Calculated properties

| Formula | Space group | Theory | Bulk elastic modulus [GPa] |
|---|---|---|---|
| hexagonal ordered Ta0.5Nb0.5Te | P-62m | PBEsol | 137 |
| hexagonal O1 Se1 Ti1 Zr1 | P-6m2 | MACE-MPA-0 (machine-learned potential) | 158 |
| MgGa2Te4 | I-4 | SevenNet-0 (machine-learned potential) | 22 |
| Li2ZnSnSTe3 | Cm | PET-OMat-S (machine-learned potential) | 30 |
| hexagonal Mo2 Pt1 Re1 S8 | P-6m2 | rVV10 | 49 |
| hexagonal B1 Ir3 Na1 | P6/mmm | PET-OMAD-S (machine-learned potential) | 211 |
| CaPdAlGe | R3m | PET-MAD-S 1.6 (machine-learned potential) | 70 |
| tetragonal Nb2 Pb1 | I4/mmm | PET-OMat-S (machine-learned potential) | 130 |
| Cd2Hg2Se3S | C2 | PBEsol | 54 |
| monoclinic ordered CaZn0.5Cd1.5GaAl | C2 | PBEsol | 60 |
| tetragonal Au1 Cu2 Mg1 | P4/mmm | HSE06 | 103 |
| orthorhombic Ru1 Ta1 V3 W1 | Imm2 | PET-OMat-S (machine-learned potential) | 218 |